First-principles data

[DFT (r2SCAN)] Sc2InS4 in Fd-3m, (311) surface: surface energy = 0.47 J/m²
[r2SCAN+U] Fe14Ca4O25 in R32: density = 4.49 g/cm³, energy above competing phases = 13 meV/atom
[DFT (r2SCAN)] GaSbO3 in R-3: volume = 15.6 Å³ per atom
[r2SCAN+rVV10] TaCu2LiTe4 in P-42m: density = 6.11 g/cm³, energy above competing phases = 34 meV/atom, cohesive energy = 3.97 eV/atom
[r2SCAN, against HSE06's band edges] BaNb2O6 in P4, interstitial H: formation energy of interstitial H⁺ at the valence-band top, from H2 gas = -2.73 eV
[r2SCAN+rVV10] Rb2Si10O21 in P-1: volume = 14.6 Å³ per atom
[r2SCANh] SnBeMg15Si15As24P8 in P1: formation energy = -0.43 eV per atom
[DFT (r2SCAN)] LiMgMnIn12Al2As16 in Fmm2, (111) surface (remark: on the MgIn2AlAs4 side of (111), with the saddle 0.55 eV below the gas): barrier to splitting gaseous H2O in r2SCAN = 0.00 eV
[DFT (r2SCAN)] Tc3C2 in P63/mmc, isolated O solute atom: heat of solution of O on C's site = -0.77 eV, heat of solution of O on C's site at saturation = 1.67 eV, change of volume by one atom of O on C's site = 0.8 Å³
[hybrid DFT (HSE06)] In8Ga23IrO48 in P1: formation energy = -1.83 eV per atom
[DFT (r2SCAN)] Ir2BaC in P4/mmm: volume = 20.8 Å³ per atom
[r2SCAN+U+rVV10] TlNi2GeO7As in P31c: shear modulus = 55 GPa, Young's modulus = 143 GPa